Simulation summary

Crystal, Space group, Case, Functional, Remark, Result
sulvanite-type Cu3Te4V, -, "temperature: 300, mass of: V, mass: 181.0", "Boltzmann equation in the hybrid HSE06, with V's mass set to 181", -, "mean lattice thermal conductivity at 300 K by the Boltzmann equation in HSE06, with one element's mass changed 4.46 W/(m K); lattice thermal conductivity in its best direction at 300 K by the Boltzmann equation in HSE06, with one element's mass changed 4.46 W/(m K); lattice thermal conductivity in its worst direction at 300 K by the Boltzmann equation in HSE06, with one element's mass changed 4.46 W/(m K); ratio of the best direction's lattice thermal conductivity to the worst's at 300 K by the Boltzmann equation in HSE06, with one element's mass changed 1.00; mean lattice thermal conductivity with one isotope of each element at 300 K by the Boltzmann equation in HSE06, with one element's mass changed 4.50 W/(m K); mean width of the phonons, as a share of their frequency, at 300 K by the Boltzmann equation in HSE06, with one element's mass changed 1.40 %"
Hg4SeS3, R3m, "temperature: 300, mass of: Hg, mass: 112.4", "Boltzmann equation in the hybrid HSE06, with Hg's mass set to 112.4", "without scattering by electrons; metallic, and in good metals electrons carry most of the heat; the lattice part leaves out scattering by electrons, so may be too high", "mean lattice thermal conductivity at 300 K by the Boltzmann equation in HSE06, with one element's mass changed 1.54 W/(m K); lattice thermal conductivity in its best direction at 300 K by the Boltzmann equation in HSE06, with one element's mass changed 1.66 W/(m K); lattice thermal conductivity in its worst direction at 300 K by the Boltzmann equation in HSE06, with one element's mass changed 1.49 W/(m K); ratio of the best direction's lattice thermal conductivity to the worst's at 300 K by the Boltzmann equation in HSE06, with one element's mass changed 1.11; mean lattice thermal conductivity with one isotope of each element at 300 K by the Boltzmann equation in HSE06, with one element's mass changed 1.55 W/(m K); lattice thermal conductivity along a at 300 K by the Boltzmann equation in HSE06, with one element's mass changed 1.49 W/(m K)"